Computed values

Within PBE, Fe5Rh4Cu (P4/m) is found to have a magnetization M of 1.96 Bohr magnetons per atom.

Ni3Al2O6 (Pnnm) was studied in PBE+U, where its magnetization M equals 0.00 Bohr magnetons per atom.

NbV3O8 (C2/m) was studied in LDA, where its magnetization M equals 0.32 Bohr magnetons per atom.

Pb2FeTaO6 (P4/mmm) was studied in LDA (remark: not the ground state), where its magnetization M equals 0.35 Bohr magnetons per atom.